With HSE06 on r2SCAN geometries, we obtain for an In atom (with a share of the trapped electrons; neighbours O at 2.16, 2.20, 2.22 and 2.22 Å; nearest metal In at 2.87 Å; 2.96 Å from the defect) at an O vacancy holding one H (charge -1; as H on metal; the missing O was bonded to 1 In and 2 Ga; nearest metals Ga at 1.8 Å, In at 2.1 Å, Ga at 2.4 Å, In at 3.0 Å and Ga at 3.6 Å) in amorphous indium-gallium oxide (1:2 In:Ga) (remark: such values missed their lab check, which had only other elements; a learned potential made the glass; it may ionize in a larger cell; metals trap two of the electrons, and in HSE06 such forms are almost never as stable as charge +1) a C_Q (e²qQ/h) of ¹¹⁵In of 223 MHz and an electric-field-gradient (EFG) asymmetry η of 0.42.